Within DFT (r2SCAN), a neutral Al-on-Ga antisite in Sr5Ga2Al3Sn (P-6m2) (33-atom cell, from the pure elements) is found to have a formation energy of 0.6 eV.
Within DFT-PBEsol, a neutral Pd interstitial in Pd5ZnP (P4/mmm) (28-atom cell, from the pure elements) is found to have a formation energy of 2.1 eV.
The point defect V_{Hf}^{×} (site 2 of 2) in hafnium zinc indium carbide Hf4ZnInC2 (P-6m2, #187) (32-atom host supercell, chemical potentials taken from the elemental phases) was studied in hybrid DFT (HSE06) (remark: doubtful: it includes the strain energy of another functional's geometry), where its formation energy equals 5.1 eV.
Within hybrid DFT (HSE06), the point defect C_{i}^{×} in Sc2LaNO2 (P-3m1, #164) (54-atom host supercell, chemical potentials taken from the elemental phases) (remark: doubtful: it includes the strain energy of another functional's geometry) is found to have a formation energy of 3.7 eV.
A neutral Pt vacancy (next to 1 Nb and 11 Pt) in NbPt7 (C2/m) (32-atom cell, Pt-rich) was studied in hybrid DFT (HSE06) (remark: doubtful: it includes the strain energy of another functional's geometry), where its formation energy equals 2.0 eV.
A neutral Sc vacancy in ScRhNi4 (F-43m) (24-atom cell, from the pure elements) was studied in DFT-PBEsol, where its formation energy equals 5.3 eV.
A neutral Cs vacancy in CsSbCl6 (R-3) (32-atom cell, from the pure elements) was studied in WC (remark: doubtful: it includes the strain energy of another functional's geometry), where its formation energy equals 5.6 eV.
The point defect V_{Ag}^{×} (site 9 of 9) in Ag9BS6 (P1, #1) (32-atom host supercell, chemical potentials taken from the elemental phases) was studied in DFT (LDA) (remark: doubtful: it includes the strain energy of another functional's geometry), where its formation energy equals 0.6 eV.
The point defect Ti_{Sc}^{×} in intermetallic ScTiPd2 (P4/mmm, #123) (32-atom host supercell, chemical potentials taken from the elemental phases) was studied in DFT (r2SCAN), where its formation energy equals 1.0 eV.
Within rev-vdW-DF2, a neutral Se interstitial in LaSnSe (I4/mmm) (30-atom cell, from the pure elements) (remark: doubtful: it includes the strain energy of another functional's geometry) is found to have a formation energy of -0.2 eV.
Within DFT (r2SCAN), a neutral Sn vacancy in Co3BSn (Pm-3m) (35-atom cell, from the pure elements) (remark: doubtful: the cells may be in different spin or electronic states, so their differences needn't come from the stated change) is found to have a formation energy of 1.2 eV.
Within MACE-MPA-0 (machine-learned potential), the point defect V_{Ca}^{×} in intermetallic Ba3CaAu (Pm-3m, #221) (35-atom host supercell, chemical potentials taken from the elemental phases) is found to have a formation energy of 0.4 eV.